Computed values

1. monoclinic SrBi2O4 (100)/SiO2 (100) [I-42d]: r2SCAN+rVV10 work of separation 0.43 J/m², interface dipole -1.92 eV
2. P42/mnm TiO2(110) on Fddd BaAu2P4(001): r2SCAN+rVV10 work of separation 0.67 J/m², shortest distance across 2.61 Å, interface dipole 2.52 eV
3. tetragonal NbAs (001)/tetragonal MgF2 (100): r2SCAN+rVV10 (remark: this method failed a lab check: work of separation) work of separation 0.22 J/m²
4. α-GaF3 (10-14)/SiO2 (100) [I-42d]: r2SCAN+rVV10 work of separation 1.53 J/m², interface dipole 1.79 eV
5. orthorhombic BaCu2S2 (001)/rhombohedral Ba2PCl (0001): r2SCAN+rVV10 work of separation 0.44 J/m²
6. monoclinic ZnV2O6 (001)/trigonal SiO2 (01-11): r2SCAN+rVV10 work of separation 1.94 J/m², interface dipole -0.72 eV
7. Cmce CoGe2(201) on P-43m Cu3NbS4(110): r2SCAN+rVV10 (remark: this method failed a lab check: work of separation) work of separation 0.82 J/m²
8. P63mc CdS(0001)A on R-3c Al2O3(0001): r2SCAN+rVV10 work of separation 1.26 J/m², interface dipole -0.11 eV
9. I41md NbAs(001) on Pnna GeAsSe(001): r2SCAN+rVV10 (remark: this method failed a lab check: work of separation) work of separation 0.43 J/m²
10. tetragonal NbAs (001)/tetragonal Pd4S (001): r2SCAN+rVV10 (remark: the work of separation and contact potential missed their lab checks) work of separation 2.39 J/m², contact potential -0.31 eV
11. cubic Cu3TaS4 (110)/rhombohedral Ga2O3 (01-12): r2SCAN+rVV10 work of separation 0.63 J/m², interface dipole 2.26 eV
12. Ag(001) on Mo2C(101) (ζ-Fe2N structure): r2SCAN+rVV10 work of separation 2.39 J/m², work of adhesion (at most twice the metal's surface energy) 2.39 J/m², contact angle 32 degrees